When NbLiF6 (R-3, No. 148) is calculated with HSE, the calculated band gap is 7.61 eV.

We ran r²SCAN on AuAgPd6 (P4/mmm, No. 123) and found that its calculated band gap is 0.00 eV.

We ran HSE on TaNbS4 (Pm) and found that its calculated band gap is 0.52 eV.

When Rh2Ni2Hf3As4 (Pm, No. 6) is calculated with HSE, the calculated band gap is 0.00 eV.